Calculated properties

At the DFT-r2SCAN level, Sr2PdGa2 in C2/m shows a plasma frequency of 3.24 eV, a rms Fermi velocity of 4.17 ×10⁵ m/s, a resistivity times mean free path of 21.3 ×10⁻¹⁶ Ω m², a lowest plasma frequency of 1.83 eV, a highest plasma frequency of 4.59 eV and a resistivity times mean free path along best axis of 11.4 ×10⁻¹⁶ Ω m². At the DFT-r2SCAN level, Ta4Nb2C3As3 in C2/c shows a plasma frequency of 4.57 eV, a rms Fermi velocity of 6.14 ×10⁵ m/s, a resistivity times mean free path of 15.0 ×10⁻¹⁶ Ω m², a lowest plasma frequency of 4.43 eV, a highest plasma frequency of 4.79 eV and a resistivity times mean free path along best axis of 14.3 ×10⁻¹⁶ Ω m². According to DFT-r2SCAN, TiWIr6 in P4/mmm, tetragonal has a plasma frequency of 5.28 eV, a rms Fermi velocity of 7.24 ×10⁵ m/s, a resistivity times mean free path of 13.7 ×10⁻¹⁶ Ω m², a lowest plasma frequency of 5.23 eV, a highest plasma frequency of 5.31 eV and a resistivity times mean free path along best axis of 13.5 ×10⁻¹⁶ Ω m². According to DFT-r2SCAN, FeZnAl2 in P4/mmm has a plasma frequency of 4.45 eV, a rms Fermi velocity of 6.25 ×10⁵ m/s, a resistivity times mean free path of 17.0 ×10⁻¹⁶ Ω m², a lowest plasma frequency of 4.11 eV, a highest plasma frequency of 4.62 eV and a resistivity times mean free path along best axis of 16.2 ×10⁻¹⁶ Ω m². At the DFT-r2SCAN level, La5Ir2Au2 in Cmce shows a plasma frequency of 2.34 eV, a rms Fermi velocity of 2.39 ×10⁵ m/s, a resistivity times mean free path of 24.3 ×10⁻¹⁶ Ω m², a lowest plasma frequency of 1.98 eV, a highest plasma frequency of 2.65 eV and a resistivity times mean free path along best axis of 20.9 ×10⁻¹⁶ Ω m². At the DFT-r2SCAN level, SrAg2In6 in P4/mmm, tetragonal shows a plasma frequency of 6.11 eV, a rms Fermi velocity of 9.14 ×10⁵ m/s, a resistivity times mean free path of 13.5 ×10⁻¹⁶ Ω m², a lowest plasma frequency of 3.36 eV, a highest plasma frequency of 7.10 eV and a resistivity times mean free path along best axis of 10.5 ×10⁻¹⁶ Ω m². According to DFT-r2SCAN, CaRh2Ge in P63/mmc has a plasma frequency of 3.36 eV, a rms Fermi velocity of 3.82 ×10⁵ m/s, a resistivity times mean free path of 18.4 ×10⁻¹⁶ Ω m², a lowest plasma frequency of 2.26 eV, a highest plasma frequency of 4.87 eV and a resistivity times mean free path along best axis of 10.0 ×10⁻¹⁶ Ω m². According to DFT-r2SCAN, Ca2Pd3Sb in R-3m, rhombohedral has a plasma frequency of 4.69 eV, a rms Fermi velocity of 6.44 ×10⁵ m/s, a resistivity times mean free path of 15.6 ×10⁻¹⁶ Ω m², a lowest plasma frequency of 3.92 eV, a highest plasma frequency of 5.93 eV and a resistivity times mean free path along best axis of 10.7 ×10⁻¹⁶ Ω m². At the DFT-r2SCAN level, Ba2Zn3In in Fmmm shows a plasma frequency of 3.25 eV, a rms Fermi velocity of 3.73 ×10⁵ m/s, a resistivity times mean free path of 21.0 ×10⁻¹⁶ Ω m², a lowest plasma frequency of 2.65 eV, a highest plasma frequency of 3.53 eV and a resistivity times mean free path along best axis of 18.4 ×10⁻¹⁶ Ω m². According to DFT-r2SCAN, UMn2 in Fd-3m, cubic has a plasma frequency of 2.89 eV, a rms Fermi velocity of 2.24 ×10⁵ m/s, a resistivity times mean free path of 14.8 ×10⁻¹⁶ Ω m² and a spin polarisation of current of -7 %. At the DFT-r2SCAN level, ZrTaNi2 in Amm2 shows a plasma frequency of 3.16 eV, a rms Fermi velocity of 2.75 ×10⁵ m/s, a resistivity times mean free path of 14.9 ×10⁻¹⁶ Ω m², a lowest plasma frequency of 2.68 eV, a highest plasma frequency of 3.68 eV and a resistivity times mean free path along best axis of 11.9 ×10⁻¹⁶ Ω m². At the DFT-r2SCAN level, LaYPd4Sn2 in R-3m, rhombohedral shows a plasma frequency of 4.93 eV, a rms Fermi velocity of 5.94 ×10⁵ m/s, a resistivity times mean free path of 13.4 ×10⁻¹⁶ Ω m², a lowest plasma frequency of 4.02 eV, a highest plasma frequency of 5.33 eV and a resistivity times mean free path along best axis of 12.1 ×10⁻¹⁶ Ω m². According to DFT-r2SCAN, YPd3Cu2 in P6/mmm has a plasma frequency of 4.48 eV, a rms Fermi velocity of 5.24 ×10⁵ m/s, a resistivity times mean free path of 13.8 ×10⁻¹⁶ Ω m², a lowest plasma frequency of 3.99 eV, a highest plasma frequency of 5.34 eV and a resistivity times mean free path along best axis of 11.0 ×10⁻¹⁶ Ω m². At the DFT-r2SCAN level, SrCuZnGe2 in I-4m2 shows a plasma frequency of 4.74 eV, a rms Fermi velocity of 8.68 ×10⁵ m/s, a resistivity times mean free path of 19.5 ×10⁻¹⁶ Ω m², a lowest plasma frequency of 4.12 eV, a highest plasma frequency of 5.02 eV and a resistivity times mean free path along best axis of 17.8 ×10⁻¹⁶ Ω m². At the DFT-r2SCAN level, Ag3(O2)F2 in C2/m, monoclinic shows a plasma frequency of 1.41 eV, a rms Fermi velocity of 2.32 ×10⁵ m/s, a resistivity times mean free path of 60.9 ×10⁻¹⁶ Ω m², a lowest plasma frequency of 0.86 eV, a highest plasma frequency of 1.91 eV and a resistivity times mean free path along best axis of 33.4 ×10⁻¹⁶ Ω m². At the DFT-r2SCAN level, MgTiAu2 in Fm-3m shows a plasma frequency of 4.90 eV, a rms Fermi velocity of 5.11 ×10⁵ m/s and a resistivity times mean free path of 11.3 ×10⁻¹⁶ Ω m². At the r2SCAN+rVV10 level, BiPt2Te2 in P63/mmc, hexagonal shows a plasma frequency of 4.17 eV, a rms Fermi velocity of 6.32 ×10⁵ m/s, a resistivity times mean free path of 18.4 ×10⁻¹⁶ Ω m², a lowest plasma frequency of 3.90 eV, a highest plasma frequency of 4.29 eV and a resistivity times mean free path along best axis of 17.2 ×10⁻¹⁶ Ω m². According to DFT-r2SCAN, MgIrGa in I212121, orthorhombic has a plasma frequency of 3.79 eV, a rms Fermi velocity of 5.72 ×10⁵ m/s, a resistivity times mean free path of 21.6 ×10⁻¹⁶ Ω m², a lowest plasma frequency of 2.95 eV, a highest plasma frequency of 4.46 eV and a resistivity times mean free path along best axis of 15.6 ×10⁻¹⁶ Ω m². According to DFT-r2SCAN, SrPt3ZnB in P6/mmm, hexagonal has a plasma frequency of 4.73 eV, a rms Fermi velocity of 7.16 ×10⁵ m/s, a resistivity times mean free path of 17.2 ×10⁻¹⁶ Ω m², a lowest plasma frequency of 3.95 eV, a highest plasma frequency of 6.00 eV and a resistivity times mean free path along best axis of 11.8 ×10⁻¹⁶ Ω m². At the DFT-r2SCAN level, YRhIn4 in Cmcm shows a plasma frequency of 4.40 eV, a rms Fermi velocity of 6.91 ×10⁵ m/s, a resistivity times mean free path of 18.8 ×10⁻¹⁶ Ω m², a lowest plasma frequency of 3.36 eV, a highest plasma frequency of 5.17 eV and a resistivity times mean free path along best axis of 13.6 ×10⁻¹⁶ Ω m². According to r2SCAN+rVV10, Sn3Se3S in P21/m, monoclinic has a plasma frequency of 0.39 eV, a rms Fermi velocity of 2.61 ×10⁵ m/s, a resistivity times mean free path of 915 ×10⁻¹⁶ Ω m², a lowest plasma frequency of 0.27 eV, a highest plasma frequency of 0.49 eV and a resistivity times mean free path along best axis of 622 ×10⁻¹⁶ Ω m². At the DFT-r2SCAN level, ScNb6Sn5 in R-3m, rhombohedral shows a plasma frequency of 1.75 eV, a rms Fermi velocity of 2.53 ×10⁵ m/s, a resistivity times mean free path of 45.9 ×10⁻¹⁶ Ω m², a lowest plasma frequency of 1.03 eV, a highest plasma frequency of 2.01 eV and a resistivity times mean free path along best axis of 36.5 ×10⁻¹⁶ Ω m². At the DFT-r2SCAN level, RhTi2Te4 in C2/m, monoclinic shows a plasma frequency of 1.52 eV, a rms Fermi velocity of 2.10 ×10⁵ m/s, a resistivity times mean free path of 49.6 ×10⁻¹⁶ Ω m², a lowest plasma frequency of 1.15 eV, a highest plasma frequency of 1.83 eV and a resistivity times mean free path along best axis of 37.6 ×10⁻¹⁶ Ω m². According to DFT-r2SCAN, Ba2Au3GaSn4 in P-4m2, tetragonal has a plasma frequency of 4.12 eV, a rms Fermi velocity of 6.43 ×10⁵ m/s, a resistivity times mean free path of 20.1 ×10⁻¹⁶ Ω m², a lowest plasma frequency of 2.54 eV, a highest plasma frequency of 4.71 eV and a resistivity times mean free path along best axis of 15.6 ×10⁻¹⁶ Ω m².